| Crystal | Symmetry | System | Functional | Average lattice thermal conductivity at 300 K from the Boltzmann transport equation with r2SCAN [W/(m·K)] |
|---|---|---|---|---|
| ThCu2P2 | P-3m1 | temperature: 300 | Boltzmann equation in r2SCAN | 8.87 |